Task: estimate the Boltzmann equation in r2SCAN+U, with La's mass set to 45 result for huntite-type LaFe₃B₄O₁₂ (temperature: 600, mass of: La, mass: 45.0).
Answer: mean fractional linewidth ⟨Γ/ω⟩ at T = 600 K from the phonon BTE (r2SCAN+U, one element assigned a different mass) 4.23 %, coherence fraction κC/κL at 600 K (r2SCAN+U, BTE, one element's mass changed) 34.98 %, ratio of four-phonon to total scattering for heat-transporting modes at T = 600 K in an r2SCAN+U BTE calculation with the mass of one atomic species altered 26.2 % and Λ50 at 600 K (phonon BTE, r2SCAN+U, mass of one element changed) 3.9 nm